Calculated properties

wurtzite Zn0.67Mg0.33O(0001) film sandwiched between Al-terminated RuAl(001) electrodes under short-circuit conditions, 8 cation planes thick, ordered alloy with zigzag chains of the rarer cation, CsCl-type RuAl strained to fit the film, abrupt single-domain model; r²SCAN+rVV10 (remark: not checked against measurements; the electrode is strained by up to 5.9%); out-of-plane strain in the film's middle (relative to the bulk at the same in-plane lattice): -0.1 %
Co [P6_3/mmc, hexagonal], phosphorus interstitial defect (P_i), ferromagnetic, most stable site, P next to 8 Co; RPBE; shortest P-Co distance: 2.03 Å; distance of P from the nearest ideal Co site: 1.42 Å
zincblende SiC, magnesium-for-carbon substitution (MgC), charge +1, 1 unpaired electron, Mg relaxed off the site, like an interstitial beside a vacancy, no free-carrier scattering, 1e20 defects/cm³; HSE06 (partly with r²SCAN force constants) + T-matrix and Boltzmann transport (remark: the same calculation in r2SCAN missed its lab check on dopants that give free carriers; the defect's scattering is probably a little low; leaves out scattering by the defect's spin or reorientation; rough, as its electronic state depends on the k-points); mean phonon-defect scattering rate (2 THz): 1.7 ns⁻¹; mean phonon-defect scattering rate (3 THz): 33 ns⁻¹; mean phonon-defect scattering rate (4 THz): 210 ns⁻¹; mean phonon-defect scattering rate (6 THz): 250 ns⁻¹; mean phonon-defect scattering rate (8 THz): 210 ns⁻¹; mean phonon-defect scattering rate (12 THz): 190 ns⁻¹
CH3C(C)NH2 adsorbate on Pt(111); rev-vdW-DF2; net Bader charge on the adsorbate: 0.23 e; work function change on adsorption (one adsorbate per 1.29 nm²): -1.39 eV; highest harmonic wavenumber of the adsorbate: 3537 cm-1
hydroxylated m-HfO2(-111) with terminal and bridging OH coverages of 2.3 and 2.3 nm⁻², N atom (in C6H16HfN2; bonded to 2 C and Hf) of the adsorbed product of the step O-H* + O-Hf(NEtMe)3* → (O)2Hf(NEtMe)2* + HNEtMe (earlier: Hf(NEtMe)4 binds at O-H and loses NEtMe as HNEtMe), coverage 0.76 per nm²; r²SCAN ΔSCF on r²SCAN+rVV10 geometries (remark: not checked against measurements; the product may have lower forms); core-level N 1s binding-energy shift (relative to N bonded to 2 C and Hf in gaseous Hf(NEtMe)4): -0.13 eV
Mo [Im-3m, cubic], isolated 4.91 nm thick (110) slab, 22 atomic layers; RPBE on rescaled r²SCAN geometries (remark: not checked against measurements); excess energy over the bulk crystal (0 K): 0.107 eV/atom; excess energy per nominal surface area (0 K): 2.66 J/m²
the reaction chd* → cyclo[CH2CHCHCHCHCH]* + H* on Ir(111) precovered with 1.9 (EtCp) per nm², 1.61 nm² cell, chd: 1,3-cyclohexadiene; r²SCAN+rVV10//rev-vdW-DF2 (remark: the same calculation in rev-vdW-DF2 missed its lab check on clean surfaces' barriers); activation barrier from the adsorbed reactant: 0.47 eV
siloxane-terminated α-quartz SiO2(0001), bare, etch step (*O)2SiF2 + HF(g) + HF(g) → (*O)SiF3 + *OH + HF(g) (HF breaking the Si-O back bond, with a second HF as the proton's relay; once the site has reacted with 2 HF), 1.44 nm² cell; HSE06-D3(BJ)//r²SCAN+rVV10 (remark: one edge is a state of the slab's back); theoretical gap of the thin slab with its surface states (before the step): 7.52 eV; highest occupied level of the slab (before the step, relative to vacuum): -9.76 eV; lowest unoccupied level of the slab (before the step, relative to vacuum): -2.25 eV; theoretical gap of the thin slab with its surface states (at the transition state): 7.55 eV; theoretical gap of the thin slab with its surface states (after the step, with any gaseous product gone): 7.45 eV; highest occupied level of the slab (after the step, with any gaseous product gone, relative to vacuum): -9.58 eV
HfSiO4 [I41/amd], Ti on Hf's site next to a vacancy of O, charge -2, spin 1, about Cs symmetry, nucleus: Hf with 7 O at 2.07 to 2.27 Å, 3.28 Å from the atom with the most spin; HSE06 (remark: hardly checked against measurements for such a metal; the isotropic part lacks core polarization); isotropic ¹⁷⁷Hf hyperfine coupling a: 7.25 MHz; axial ¹⁷⁷Hf hyperfine coupling b (A∥ = a + 2b): 1.43 MHz
Ag interstitial in a-La2O3, charge 0, mean over cells' lowest sites; PBEsol on r²SCAN geometries (remark: not checked against measurements; a learned potential made the glass; the glass settled further in some cells; this method may prefer other sites); solution energy (against bulk Ag): 1.53 eV; solution energy (against a free Ag atom): -1.56 eV
adsorbate-free amorphous InGaZnO4, recoil ejection of Ga from the surface, kick along the outward normal to the Ga atom, which has 4 Ga-O bonds to the surface and lies 1.28 Å below the highest atom, 1.16 nm² cell at 0 K; RPBE on r²SCAN geometries (remark: not checked against measurements; a learned potential made the glass); frozen-atom removal energy (to take neutral Ga far away with every atom frozen): 10.29 eV
α-Al2O3 [R-3c, rhombohedral], zinc-hydrogen pair (Zn_Al–H_i), net spin 0 μB at charge 0 and 1 μB at charge -1, in a metastable form at charge 0; r²SCAN + one-dimensional multiphonon theory with HSE06 coupling (remark: one charge is never the lowest (negative U); one vibration describes it poorly; from an extrapolated curve; such values missed their lab check badly, and real capture can be far faster); direct multiphonon capture cross-section at 300 K (electron capture at charge 0): 7.4e-20 cm²
the reaction HCl* → Cl* + H* on Si-terminated Mo3Si(110) precovered with 11.8 N per nm², 1.35 nm² cell; r²SCAN+rVV10//rev-vdW-DF2 (remark: not checked against measurements; the surface itself rearranges; the layer rearranges into a lower form than its reference; an adsorbed state may be short-lived; the layer rearranges into a higher form than its reference, and a lower one may exist; the layer has a lower arrangement that the search missed; may include a further rebuilding of the surface); reaction energy (each species adsorbed separately): -3.19 eV
ScAl [Pm-3m, cubic], neutral vacant aluminum site (VAl), rich limits set by the pure elements or spontaneous vacancies, ignoring other compounds; r2SCAN (remark: not checked against measurements); formation energy (Sc-rich): 0.45 eV; formation energy (Al-rich): 1.44 eV
gaseous Fe(CO)4(NMe3), name: tetracarbonyl(trimethylamine)iron; binary-encounter-Bethe (BEB) theory on G0W0 levels//ωB97X-D3(BJ) (remark: not checked against measurements); peak total electron-impact ionization cross section: 27.6 Å²; electron energy at the peak of the ionization cross section: 89 eV
PH3 on β-Si3N4(0001) with 6.0 Cl and 6.0 NH per nm², coverage 0.67 per nm², intact; r²SCAN+rVV10; deformation energy of the surface: 0.00 eV; deformation energy of the adsorbate: 0.00 eV; interaction energy of the deformed adsorbate and surface: -0.15 eV; nonlocal dispersion term of the adsorption energy: -0.10 eV; zero-point energy change on adsorption: 0.02 eV; highest harmonic wavenumber of the adsorbate: 2402 cm-1
MoN [Pnma, orthorhombic], V impurity, rich limits set by the pure elements or spontaneous vacancies, ignoring other compounds; r2SCAN (remark: not checked against measurements; the perfect host can distort, which makes this less sure; this route is in doubt); equilibrium activation energy of diffusion as an interstitial, from its most stable site (Mo-rich): 8.99 eV; equilibrium activation energy of diffusion as an interstitial, from its most stable site (N-rich): 10.02 eV
substitutional nitrogen (N_O) near the interface in an amorphous Al2O3-on-InGaZn4O7 stack, both layers amorphous, 2.3 Å into the amorphous Al2O3 from interface 1, at a site bonded to 4 Al; r2SCAN (remark: one site in one model; the same calculation in HSE06 missed its lab check); effective correlation energy U (charge 0): 0.55 eV
reactant complex of the gas-phase ligand exchange Mo((CH3)3CN)2(N(CH3)2)2 + Al(CH3)3 → Mo((CH3)3CN)2(N(CH3)2)(CH3) + Al(N(CH3)2)(CH3)2, singlet; ωB97M-V//ωB97X-D3(BJ) (remark: not checked against measurements); enthalpy at 298 K relative to the separated reactants: -112.4 kJ/mol
an extra F atom in amorphous Ti47N33O20, mean over cells; r²SCAN on a learned potential's geometries (remark: a learned potential made the glass; too high, as those sites weren't relaxed in DFT); median energy of its other sites above the most stable: 2.36 eV
polar o-phase of ZrO2 (Pca2₁), (011) film at -2% biaxial strain, uniform polarization reversal with oxygen crossing the cation planes, through Pbcm; LDA (remark: the same calculation in r2SCAN+rVV10 missed its lab check; real films switch at far lower fields); intrinsic coercive field from the path's steepest slope (forward): 14.2 MV/cm; intrinsic coercive field from the path's steepest slope (backward): 14.2 MV/cm
Ru(0001), with a full layer of H in fcc hollows, I atom (in a molecule with no bond to the surface; bonded to Hf; one of 4 alike) of intact adsorbed HfI4, coverage 0.99 per nm²; PBEsol ΔSCF on r²SCAN+rVV10 geometries (remark: not checked against measurements; a charge-transfer final state, so the main line may lie higher); core-level I 3d5/2 binding-energy shift (relative to I bonded to Hf in gaseous HfI4, after adding the adsorbate-free surface's work function): -1.21 eV
hydrogen transfer to the surface (SiHCl3* → SiCl3* + H*) on tetragonal WSi2(112) with Si termination and an initial Si adatom density of 14.5 nm⁻², 1.24 nm² cell; harmonic transition-state theory on r²SCAN+rVV10//rev-vdW-DF2 (remark: the same calculation in rev-vdW-DF2 missed its lab check on clean surfaces' barriers; an adsorbed state may be short-lived; the search may have missed a lower arrangement of the layer); log10 of the forward rate constant in s⁻¹ (200 °C): 7.6; log10 of the forward rate constant in s⁻¹ (300 °C): 8.4; log10 of the forward rate constant in s⁻¹ (400 °C): 8.9
TiN(111), with a full layer of NH in the places of the next N, reaction N-Ti(C5H5)(NMe2)2* + NH3 → N-Ti(C5H5)(NH2)(NMe2)* + HNMe2 (co-reactant's ligand exchange; following N-H* + TiCp(NMe2)3 → N-Ti(C5H5)(NMe2)2* + HNMe2; the grafted Ti is bonded to one N of the surface), 0.93 nm² cell; rev-vdW-DF2//r²SCAN+rVV10 (remark: not checked against measurements); adsorption energy before reaction (negative if bound): -0.45 eV; reaction energy (from the separated reactants to the separated products): 0.07 eV; reaction energy (from the separated reactants to the separated products, at the best site found): -0.49 eV; reaction energy (from the separated reactants to the adsorbed products, before desorption): -0.29 eV; desorption energy of the gaseous product: 0.37 eV